DFT results

According to AM05, a Sb-for-Ti substitution (Sb_Ti) in lanthanum dititanate pyrochlore (substituted fraction x = 1/8) (remark: doubtful: it includes the strain energy of another functional's geometry) has a substitutional energy of 6.40 eV.

At the PET-OMAD-S (machine-learned potential) level, an As-for-P substitution (As_P) in trigonal molybdenum monophosphide (MoP) in No. 156 (substituted fraction x = 1/18) shows a substitutional energy of 1.06 eV.